Simulation summary

Q: What does HSE06 ΔSCF on r2SCAN+rVV10 geometries give for a C atom (in C12H10Co2O6; bonded to O and Co; one of 4 alike) of reacted dicobalt hexacarbonyl tert-butylacetylene (rearranged) on bare, unpassivated (-111) surface of the monoclinic polymorph of HfO2 (coverage 0.76 × 10¹⁴ cm⁻²) (remark: its lab check passed, but had no case like this; other products may be lower; less sure, as electrons probably drifted into a level that the hole pulls down)?
A: The C 1s BE (vs. E_vac of the adsorbate-free surface, one-point calibration to experiment) is 294.03 eV.